cubic Laves phase HfW2 / r2SCAN+rVV10 / magnetization M 0.00 μB per atom
Fr2IBr5 (#11) / r2SCAN+rVV10 / magnetization M 0.00 μB per atom
Ti3Co7B2 (#166) / DFT-PBE / magnetization M 0.00 μB per atom
BiSeBr (bismuth selenobromide) (#62) / r2SCAN+rVV10 / magnetization M 0.00 μB per atom
Li2AuCl3 (#166) / r2SCAN+rVV10 / magnetization M 0.00 μB per atom
Li3Ni4O8 (#5) / r2SCAN+U (remark: the magnetic order is undecided) / magnetization M 0.07 μB per atom
Nb2S2F (#139) / DFT-PBE / magnetization M 0.00 μB per atom
Dy2CrSbO7 (Imma) / r2SCAN+U (remark: 4f moments left out; the magnetic order is undecided) / magnetization M 0.27 μB per atom